Calculated properties

Crystal & Symmetry & Theory & Result \\
\hline
(NH$_4$)$_2$Co(H$_2$P$_2$O$_7$)$_2$·2H$_2$O & P$\bar{1}$ & r2SCAN+U+rVV10 & calculated least direct gap 3.99 eV \\
CaC2 & Immm & hybrid DFT (HSE06) & calculated least direct gap 3.78 eV; calculated band gap with spin-orbit coupling 3.78 eV \\